Simulation summary

compound & space group & theory & computed lowest direct bandgap including spin-orbit interaction [eV] \\
\hline
BaCaHfSnO6 & F-43m & DFT (r2SCAN) & 4.69 \\
monoclinic Cs2Mg2SnTe4 & C2/m & r2SCAN+rVV10 & 1.62 \\
monoclinic SrWN3 & C2/m & DFT (r2SCAN) & 1.67 \\
monoclinic GaIrS3 & P2_1/m & r2SCAN+rVV10 & 1.43 \\
Rb2WSe4 & Pnma & r2SCAN+rVV10 & 1.52 \\
monoclinic K2PbCd2Te4 & C2/m & r2SCAN+rVV10 & 1.44 \\
CsCaHfF7 & Cmcm & DFT (r2SCAN) & 7.56 \\
orthorhombic Tl5OCl2F & Cmc2_1 & r2SCAN+rVV10 & 1.81 \\
Rb5PTe & P4/mmm & r2SCAN+rVV10 & 0.66 \\
orthorhombic Ag2BiGaS4 & Pmn2_1 & DFT (r2SCAN) & 1.32 \\
monoclinic CsRbTlBr3 & P2_1/m & r2SCAN+rVV10 & 3.40 \\
K2ThBr4Cl2 & C2/m & r2SCAN+rVV10 & 4.49 \\
rhombohedral RbBiBe2Cl8 & R-3 & r2SCAN+rVV10 & 2.70 \\
cubic Rb2Po & Fm-3m & r2SCAN+rVV10 & 1.45 \\
Ba3Sb2 & R-3c & r2SCAN+rVV10 & 1.24 \\
rhombohedral Cu3AuS2 & R-3m & DFT (r2SCAN) & 1.56 \\
tetragonal Ti3Pt4As4 & I-42m & DFT (r2SCAN) & 0.96 \\
tetragonal HfTiGe2O8 & I-4m2 & DFT (r2SCAN) & 3.40 \\
tetragonal Li2BaPa2O7 & I4/mmm & DFT (r2SCAN) & 3.06 \\
tetragonal Li2La2O2TeSe & P4mm & DFT (r2SCAN) & 2.54 \\
Ba4As2IBr & P2/m & r2SCAN+rVV10 & 1.29 \\
monoclinic BiZnF5 & C2/c & DFT (r2SCAN) & 3.80 \\
monoclinic Na3Ba2PaS6 & C2/m & r2SCAN+rVV10 & 2.12 \\
monoclinic NaHgAlCl6 & C2 & r2SCAN+rVV10 & 4.02 \\
Cs2TiSnO4 & Pmmn & DFT (r2SCAN) & 3.23 \\
monoclinic K2Sr2USe6 & C2/m & r2SCAN+rVV10 & 0.80 \\
C13H16AuCl3N2 & P-1 & r2SCAN+rVV10 & 3.66 \\
monoclinic TaNbFe2Sb2 & Pm & DFT (r2SCAN) & 1.02 \\
monoclinic Tl(HF)2(AsF6)F2 & P2_1/c & r2SCAN+rVV10 & 2.76 \\
monoclinic Cs2Tl2Se3 & C2/m & r2SCAN+rVV10 & 0.63 \\
HfO(SO4) & C2/c & DFT (r2SCAN) & 5.13 \\
Rb2KBi2Cl9 & P321 & r2SCAN+rVV10 & 2.65 \\